Computed values

## ZrO<sub>2</sub> (zirconia) in Pca2<sub>1</sub>, As<sub>i</sub>, using elemental reference phases for the atomic chemical potentials
r²SCAN with HSE06 band edges results
remark: a lower state may be missing; not checked against measurements
formation energy with the Fermi level at midgap: 5.69 eV
defect charge state q (E<sub>F</sub> at midgap): 3 e